formula  symmetry  case  functional  remark  transverse orbital magnetoresistance Δρ/ρ (averaged over three axes, with field times mean free path at 100 T nm) [%]  transverse orbital magnetoresistance Δρ/ρ (averaged over three axes, with field times mean free path at 1000 T nm) [%]  longitudinal orbital magnetoresistance Δρ/ρ (averaged over three axes, with field times mean free path at 100 T nm) [%]  longitudinal orbital magnetoresistance Δρ/ρ (averaged over three axes, with field times mean free path at 1000 T nm) [%]
Ca5Au4  P2_1/c  r2SCAN-relaxed structure, c < a < b  r2SCAN + Boltzmann transport with a constant mean free path  not checked against measurements  4.9  94  3.0  39